{"compound": "NaSbSSe", "space_group": "R3m", "method": "DFT-PBE", "unit cell dimension a [Å]": 4.067, "unit cell dimension c [Å]": 20.84}
{"compound": "Nb2AsP", "space_group": "Pc", "method": "DFT-PBE", "atomic volume [Å³ per atom]": 17}
{"compound": "Sn3SiO8", "space_group": "R-3", "system": "nitrogen-for-oxygen substitution (next to 3 Sn), 1 out of 16", "method": "optB88-vdW", "net magnetic moment of the simulation cell (spin only) [Bohr magnetons]": 1, "maximum atom-resolved spin moment [Bohr magnetons]": 0.533}
{"compound": "BeFeNiSi", "space_group": "F-43m", "method": "PET-OMat-S (machine-learned potential)", "longitudinal wave speed c_L in a polycrystal [km/s]": 7.529, "isotropic aggregate V_S [km/s]": 4.060, "θ_D from elastic constants [K]": 630.3}
{"compound": "SnGe3Se2S2", "space_group": "Pm", "method": "revPBE", "remark": "doubtful: it includes the strain energy of another functional's geometry", "SnGe3Se4–SnGe3S4 mixing energy (Pm endmembers as reference) [meV per atom]": -1.441}
{"compound": "GeSi3O8", "space_group": "Cmmm", "system": "neutral silicon vacancy (site 1 of 2), 24 atoms/cell", "method": "DFT (LDA)", "remark": "doubtful: the moment doesn't fit the electron count, so bands are partly filled on this k-mesh", "net magnetic moment of the simulation cell (spin only) [Bohr magnetons]": 3.623, "maximum atom-resolved spin moment [Bohr magnetons]": 0.498}
{"compound": "chalcopyrite AgGaSe2(110) slab", "system": "8.4 Å thick film", "method": "vdW-DF2", "E_vac − E_CBM [eV]": 4.5}
{"compound": "BiSb3Se2Te4", "system": "2D slab", "method": "DFT-PBEsol", "unit cell dimension a [Å]": 4.183, "lattice parameter b [Å]": 7.251, "geometric thickness (center to center of the outermost atoms) [Å]": 7.090}